Computed values

Rb2ReBr6 in Fm-3m, cubic; HISS (remark: not the ground state); maximum site-projected spin moment 2.354 μ_B
chalcopyrite AgAlTe2, titanium at the silver position (Ti_Ag), sublattice concentration 1/8; r²SCAN; maximum site-projected spin moment 1.890 μ_B
cubic pyrochlore Ca2Ta2O7, silicon at the oxygen position (Si_O) (next to 4 Ca), sublattice concentration 1/28; r²SCAN (remark: doubtful: two programs disagree under PBEsol); maximum site-projected spin moment 0.864 μ_B
MnO2 in I4/m, (110) surface, 6.9 Å film; HISS (remark: not the ground state); maximum site-projected spin moment 2.774 μ_B
Ta2VO6 in Cm, monoclinic; HSE06; maximum site-projected spin moment 2.513 μ_B
CuSiO3 in Pmma; rev-vdW-DF2 (remark: not the ground state); maximum site-projected spin moment 0.634 μ_B
beta-BiTaO4, carbon at the oxygen position (C_O) (site 2 of 8), with 6.25% carbon; PBEsol (remark: doubtful: two programs disagree under PBEsol); maximum site-projected spin moment 0.961 μ_B
GdVO4 in I41/a; BEEF-vdW; maximum site-projected spin moment 6.760 μ_B